{"compound": "amorphous phase of InGaZnO₄ (270 K/ps quench)", "system": "Ga atom (bonded to 4 O at 1.79 to 1.87 Å), melt-quench model no. 4, without defects", "method": "r²SCAN", "remark": "such values missed their lab check; a learned potential made the glass", "⁷¹Ga NMR quadrupolar coupling parameter C_Q [MHz]": -17.2, "quadrupolar asymmetry": 0.61}